{"compound": "iridium monosilicide", "space_group": "#62", "system": "Mg solute, chemical-potential range limited by precipitation of the pure elements or by vacancies forming spontaneously, without other compounds as competing phases", "method": "RPBE on r2SCAN geometries", "remark": "the same calculation in r2SCAN missed its lab check; this route is in doubt", "equilibrium activation energy of diffusion by Si vacancies, from its most stable site (Ir-rich) [eV]": 2.81, "equilibrium activation energy of diffusion by Si vacancies, from its most stable site (Si-rich) [eV]": 6.29}
{"compound": "niobium disilicide", "space_group": "#180", "system": "Cd solute, chemical-potential range limited by precipitation of the pure elements or by vacancies forming spontaneously, without other compounds as competing phases", "method": "r2SCAN", "remark": "this method missed its lab check", "equilibrium activation energy of diffusion by Si vacancies, from its most stable site (Nb-rich) [eV]": 2.35, "equilibrium activation energy of diffusion by Si vacancies, from its most stable site (Si-rich) [eV]": 3.15}
{"compound": "tungsten disilicide", "space_group": "#139", "system": "Sb solute, chemical-potential range limited by precipitation of the pure elements or by vacancies forming spontaneously, without other compounds as competing phases", "method": "optB86b-vdW on r2SCAN geometries", "remark": "the same calculation in r2SCAN missed its lab check; may not be converged with the cell's size; this route is in doubt", "equilibrium activation energy of diffusion by Si vacancies, from its most stable site (W-rich) [eV]": 1.45, "equilibrium activation energy of diffusion by Si vacancies, from its most stable site (Si-rich) [eV]": 1.91}
{"compound": "tantalum disilicide", "space_group": "#180", "system": "Cd solute, chemical-potential range limited by precipitation of the pure elements or by vacancies forming spontaneously, without other compounds as competing phases", "method": "PBEsol on r2SCAN geometries", "remark": "the same calculation in r2SCAN missed its lab check", "equilibrium activation energy of diffusion by Si vacancies, from its most stable site (Ta-rich) [eV]": 2.26, "equilibrium activation energy of diffusion by Si vacancies, from its most stable site (Si-rich) [eV]": 3.13}
{"compound": "NiSi2", "space_group": "Fm-3m", "system": "dissolved Pd, rich limits set by the pure elements or spontaneous vacancies, ignoring other compounds", "method": "optB86b-vdW on r2SCAN geometries", "remark": "the same calculation in r2SCAN missed its lab check; may not be converged with the cell's size; this route is in doubt", "equilibrium activation energy of diffusion by Si vacancies, from its most stable site (Ni-rich) [eV]": 1.89, "equilibrium activation energy of diffusion by Si vacancies, from its most stable site (Si-rich) [eV]": 2.38}